First-principles data

Sc-doped m-Hf0.5Zr0.5O2 (P21/c), 6.25 cat% Sc, with 1.56% compensating O vacancies, clamped to the polar phase's (001) plane at -3% biaxial strain, in its own lowest orientation, one quasi-random Hf15Zr15Sc2O63 cell by DFT-PBEsol (remark: not checked against measurements) -> shortest edge of the pseudocubic cell 4.883 Å, middle edge of the pseudocubic cell 5.076 Å, longest edge of the pseudocubic cell 5.405 Å
O vacancy with added F near the Al2O3/Si(001) interface, 0.2 Å into the amorphous Al2O3 from interface 1, the upper (001) face of Si against Al2O3 by TASK (remark: one site in one model; the same calculation in HSE06 missed its lab check) -> transition level above valence band of Si (+1/-1) 0.60 eV
chlorine-covered silicon (001)-2×1 surface with its in-plane lattice parameter changed by −3.0%, reaction SiCl2(g) + Cl* → SiCl3* (insertion in a surface bond) at a surface Si atom, 2.22 nm² cell by transition-state theory on HSE06-D3(BJ)//r2SCAN+rVV10 (remark: not checked against measurements) -> log10 of the rate of crossing the barrier in s⁻¹ (from the gas at 1 Torr, per free site, 400 °C) 0.0, log10 of the rate of crossing the barrier in s⁻¹ (from the gas at 1 Torr, per free site, 600 °C) 0.3, log10 of the rate of crossing the barrier in s⁻¹ (from the gas at 1 Torr, per free site, 800 °C) 0.5, log10 of the rate of crossing the barrier in s⁻¹ (from the gas at 1 Torr, per free site, 1000 °C) 0.7, log10 of the rate constant of crossing the barrier in s⁻¹ (from the adsorbed state, 400 °C) 8.2, log10 of the rate constant of crossing the barrier in s⁻¹ (from the adsorbed state, 600 °C) 8.9
polar o-Hf0.5Zr0.5O2 with 12.5% of the cations replaced by Ga and 3.12% of the O sites left vacant as compensation, stress-free, one quasi-random Hf14Zr14Ga4O62 cell, single domain, axis 1 the long one and 3 along the polarization as counted from fluorite by DFT-r2SCAN (remark: not checked against measurements; the polar phase is strongly distorted) -> piezoelectric constant d33 -1.8 pm/V, piezoelectric constant d31 -4.0 pm/V, piezoelectric constant d32 -2.4 pm/V, piezoelectric constant d15 -3.3 pm/V, piezoelectric constant d24 8.1 pm/V, piezoelectric constant d33,f of a clamped film (along c) -3.60 pm/V
ZrBr4 adsorbed on Si-terminated ZrSi2(021) (axes c < a < b) by detailed balance with unit sticking on optB88-vdW//rev-vdW-DF2 (remark: the same calculation in rev-vdW-DF2 missed its lab check on binding energies) -> log10 of the desorption rate constant in s⁻¹ (200 °C) 0.2, log10 of the desorption rate constant in s⁻¹ (300 °C) 3.2, log10 of the desorption rate constant in s⁻¹ (400 °C) 5.3
tetragonal (P42/nmc) Hf0.5Zr0.5O2 with Al on 12.5% of the cation sites and compensating vacancies on 3.12% of the O sites, stress-free, one quasi-random Hf14Zr14Al4O62 cell by DFT (LDA) (remark: the same calculation in r2SCAN+rVV10 missed its lab check; the tetragonal cell is distorted, and is tetragonal only on average) -> mean static permittivity (at fixed strain) 24.3, lowest principal static permittivity (at fixed strain) 20.8, middle principal static permittivity (at fixed strain) 24.4, highest principal static permittivity (at fixed strain) 27.7
Chevrel-phase NaMo6Se8, r2SCAN structure by PBEsol + Boltzmann transport with a constant mean free path (remark: not checked against measurements) -> transverse orbital magnetoresistance Δρ/ρ (averaged over three axes, with field times mean free path at 100 T nm) 1.2 %, transverse orbital magnetoresistance Δρ/ρ (averaged over three axes, with field times mean free path at 1000 T nm) 37 %, longitudinal orbital magnetoresistance Δρ/ρ (averaged over three axes, with field times mean free path at 100 T nm) 0.78 %, longitudinal orbital magnetoresistance Δρ/ρ (averaged over three axes, with field times mean free path at 1000 T nm) 21 %
cluster of 6 Mo atoms on the clean rutile TiO2(110) surface, lowest flat-lying form by r2SCAN+rVV10 (remark: the program warned about an electronic state; depends on the slab's thickness) -> shortest Mo-Mo distance within the cluster 2.21 Å, shortest distance to a surface O atom 2.05 Å, net Bader charge on the cluster 3.22 e, net Hirshfeld spin moment on the cluster 0.0 μB, adhesion energy against the free cluster frozen in this shape (positive if bound) 10.88 eV
polar orthorhombic (Pca21) HfO2 with Ca on 3.12% of the cation sites and compensating vacancies on 1.56% of the O sites, clamped to the polar phase's (001) plane at -1% biaxial strain, in its own lowest orientation, one quasi-random Hf31CaO63 cell by DFT (LDA) (remark: not checked against measurements) -> shortest edge of the pseudocubic cell 4.931 Å, middle edge of the pseudocubic cell 5.052 Å, longest edge of the pseudocubic cell 5.133 Å
WZ AlN(0001) between (0001)-oriented ruthenium plates with no voltage across them, 8 cation planes thick, hcp Ru strained to fit the film, abrupt single-domain model by r2SCAN+rVV10 (remark: not checked against measurements) -> lower principal strain of the electrode to fit the film (positive if tensile) -0.5 %, higher principal strain of the electrode to fit the film (positive if tensile) -0.5 %
adsorbed SiH3(NiPr2) on hydroxylated alpha-Al2O3(0001), 15.3 bridging OH/nm², coverage 0.73 per nm², intact by r2SCAN+rVV10 (remark: not checked against measurements) -> adsorption energy (negative if bound) -0.68 eV
monoclinic HfO2 (P21/c, #14), In-for-Hf substitution, charge -1, no free-carrier scattering, 1e20 defects/cm³, averaged over directions by PBEsol (partly with r2SCAN force constants) + T-matrix and Boltzmann transport (remark: the same calculation in r2SCAN missed its lab check on dopants that give free carriers; the defect's scattering is probably a little low; the host's anharmonic force constants fit less well than usual) -> lattice thermal conductivity at 300 K (free paths limited by boundaries to 20 nm) 5.16 W/(m K), lattice thermal conductivity at 300 K (free paths limited by boundaries to 100 nm) 8.05 W/(m K), lattice thermal conductivity at 300 K (free paths limited by boundaries to 1000 nm) 11.1 W/(m K)
bare (001) face of TiSi2 in the C54 structure (Strukturbericht notation), reaction HfCl4 → HfCl3* + Cl*, 1.57 nm² cell, gas at 10 Pa by transition-state theory on r2SCAN+rVV10 (remark: this method missed its lab check on sticking probabilities; an unconfirmed saddle; other bonds change too; the product is barely a minimum; the saddle may be that of another motion; the slab has a lower form; with estimated vibrations) -> log10 of the reverse rate constant in s⁻¹ (250 °C) 12.6
short-circuited W(110)/Pca2_1-Hf0.5Zr0.5O2(001)/W(110) heterostructure, 8 cation planes thick, ordered alloy, bcc W strained to fit the film, abrupt single-domain model, polarization counted from cubic fluorite, with 1/2 O removed and 1/2 N added for each outermost cation at its top interface, polarized away from the top interface by r2SCAN+rVV10 (remark: not checked against measurements) -> shift of the top interface's electron barrier from the stoichiometric interface's 0.03 eV
molybdenum film growth reaction MoI4(g) + 4 SiH(CH3)3(g) → Mo(s) + 4 SiI(CH3)3(g) + 2 H2(g) by optB88-vdW//rev-vdW-DF2 (remark: this method missed its lab check, putting depositions too far uphill) -> electronic reaction energy -2.37 eV, reaction free energy with each gas at 1 bar (200 °C) -2.71 eV, reaction free energy with each gas at 1 bar (300 °C) -2.77 eV, reaction free energy with each gas at 1 bar (400 °C) -2.84 eV
amorphous oxide with a metal composition of In:Ga:Zn = 1:4:1, Ga atom (with a share of the trapped electrons; neighbours O at 1.96, 1.96 and 1.96 Å; nearest metal In at 2.67 Å; 1.53 Å from the defect) at an O vacancy holding one H (charge -1; as H on metal; the missing O was bonded to 1 In and 2 Ga; nearest metals Ga at 1.5 Å, In at 1.6 Å, Ga at 2.3 Å, Ga at 3.3 Å and Zn at 3.6 Å) by HSE06 on r2SCAN geometries (remark: such values missed their lab check; a learned potential made the glass; metals trap two of the electrons, and in HSE06 such forms are almost never as stable as charge +1) -> quadrupole coupling C_Q of ⁷¹Ga -17.5 MHz, field-gradient asymmetry η 0.32